Simulation summary

| Compound | Symmetry | System | Theory | Remark | Result |
|---|---|---|---|---|---|
| ordered BeCd₀.₅Zn₀.₅Te₁.₅Se₀.₅ | No. 8 | (010) slab, film thickness 10.3 Å | DFT (LDA) | - | electron affinity χ 3.80 eV |
| C1 Si1 | No. 12 | (100) slab, film thickness 10.0 Å | DFT (r2SCAN) | - | mean nearest-neighbor separation 1.723 Å; slab thickness d between the centres of the outermost atoms 8.355 Å; minimum atomic pair distance r_min 1.547 Å |
| ordered Ge₀.₅SiSn₀.₅C | No. 156 | - | DFT-PBE | doubtful: it includes the strain energy of another functional's geometry | enthalpy of formation 0.49 eV/atom |
| EuGe2-type BaSi₂ | - | (112̄0) slab, film thickness 8.1 Å | DFT-PBEsol | - | DOS within ~0.2 eV of EF 0.386 states/eV per atom |
| ordered In₀.₅Ga₀.₂₅Al₀.₂₅N | No. 156 | - | DFT-PBE | - | computed minimum vertical band gap 0.546 eV |
| ordered Sn₀.₀₆₂₅Ge₀.₀₆₂₅Si₀.₈₇₅ | No. 8 | - | GFN1-xTB (tight binding) | doubtful: the gap is so narrow that the bands may be inverted | orientationally averaged effective hole mass (harmonic average) 0.267 m₀ |
| Sr2Ni2SiGe | Pmm2 | Ga substituting for Ge, 1 in 4 | DFT-PBEsol | - | energy of substitution 0.47 eV |
| ordered Sn₀.₁₂₅Ge₀.₈₇₅ | No. 160 | Sn(Ge)⁰ (site 6 of 7), 32-site supercell | DFT-PBEsol | - | DOS within ~0.4 eV of EF 0.078 states/eV per atom |
| H1 I1 Na1 Rb1 | No. 99 | (110) slab, film thickness 6.1 Å | PBE+D3(BJ) | - | electron affinity χ 1.39 eV |
| C1 Hf1 N2 Nb2 | No. 164 | Ta(Hf), 1 out of 4 | DFT-PBE | - | DOS within ~0.4 eV of EF 0.377 states/eV per atom |
| MgZn2Te3 | - | (100) film, about 11 Å thick ({110} on the underlying cubic axes) | hybrid DFT (HSE06) | - | electron affinity χ 3.08 eV |
| C1 I1 Y1 | - | 2D sheet | DFT-PBE | - | lattice constant a 3.906 Å; b 7.327 Å; thickness between the outermost atoms 6.945 Å |